Simulation summary

zincblende carborundum, Te_C, charge +1, 1 unpaired electron, no free-carrier scattering, 1e20 defects/cm³, 300 K, relaxation-time approximation by HSE06 (partly with r²SCAN force constants) + T-matrix and Boltzmann transport (remark: the same calculation in r2SCAN missed its lab check on dopants that give free carriers; the defect's scattering is probably a little low; leaves out scattering by the defect's spin or reorientation; may not be converged in the phonon mesh) → upper cutoff frequency for 50% of the cumulative phonon thermal conductivity 2.7 THz, MFP below which phonons contribute 50% of the lattice thermal conductivity 370 nm